1. TiAl (P4/mmm), B migration by the interstitial mechanism, at the highest saddle for diffusion in three dimensions, B next to 3 Al and 3 Ti: r2SCAN (remark: run without spin, though r2SCAN would give the crystal moments) lower vibrational energy ħω of B perpendicular to the migration path (host atoms fixed) 53 meV, energy ħω of the higher of the two B modes transverse to the diffusion path (frozen lattice) 106 meV